Simulation summary

With r2SCAN, we obtain for Rb<sub>2</sub>Na<sub>2</sub>Se (R-3m) a formation energy of -0.65 eV/atom.
With r2SCAN+rVV10, we obtain for YThGeAs (R3m) a formation energy of -1.33 eV/atom.
Calculations on FePd<sub>6</sub> (C2/m) with r2SCAN yield a formation energy of -0.11 eV/atom.
With r2SCAN, we obtain for Mn<sub>3</sub>Co<sub>4</sub>As<sub>4</sub> (R3m) a formation energy of -0.14 eV/atom.
With r2SCAN+rVV10, we obtain for AgScS<sub>2</sub> (P-3m1) a formation energy of -1.44 eV/atom.
With r2SCAN, we obtain for Y<sub>3</sub>AlN<sub>2</sub> (P6<sub>3</sub>/mmc) a formation energy of -1.36 eV/atom.
With r2SCAN, we obtain for Pd<sub>5</sub>Cu<sub>2</sub>In<sub>2</sub> (P4<sub>2</sub>/mnm) a formation energy of -0.37 eV/atom.
Calculations on CdSb<sub>2</sub> (Pna2<sub>1</sub>) with r2SCAN yield a formation energy of -0.07 eV/atom.